Simulation summary

r²SCAN run on CdMgO2 (P3m1) (remark: or more) finished: smallest splitting between the lowest and next conduction bands near the conduction band minimum = 5.00 eV, splitting between the lowest and next conduction bands at the conduction band minimum = 5.00 eV
HSE06 run on BeCd4Te5 (P3m1) finished: computed smallest direct band-gap energy Eg,dir = 1.66 eV, computed electronic band gap Eg with SOC included = 1.35 eV
a hydrogen-like model (on r2SCAN+rVV10's band mass) run on AgCuCdSiTe4 (I-4), Al on Si's site (remark: a hydrogen-like estimate) finished: EA − EV = 0.04 eV, depth of the deepest CTL from the closest band edge = 0.04 eV
r2SCAN+U run on wolframite-type MoMnO4 (P2/c) finished: shear modulus = 40 GPa, modulus of elasticity in tension = 109 GPa
r2SCAN+rVV10 run on Cd2ZnTe2Se (Cmc21), (100) surface finished: E_vac − E_VBM = 5.67 eV
r²SCAN run on LaSb3O9 (Cmcm) finished: mass density = 6.25 g/cm^3, decomposition energy ΔEd (compound minus competing phases) = -60 meV per atom, cohesive energy Ec = 4.87 eV/atom
r²SCAN run on Sr3Ag4Zn4 (Immm) finished: net magnetization = 0.00 Bohr magnetons per atom
r²SCAN run on CdTi4C3 (P6_3/mmc) finished: net magnetization = 0.00 Bohr magnetons per atom
r2SCAN+rVV10 run on CuPt2Ti (I4/mmm) finished: incompressibility = 236 GPa
r²SCAN run on SnHfO4 (Cmmm), neutral V_Sn, Sn-rich growth conditions finished: formation enthalpy = 11.80 eV
r²SCAN run on (11-22)-oriented Ru2B3 surface (P6_3/mmc) finished: WF = 4.69 eV
r²SCAN run on Al6MnTa6 (R-3m), neutral V_Ta, Ta-rich growth conditions finished: formation enthalpy = 2.68 eV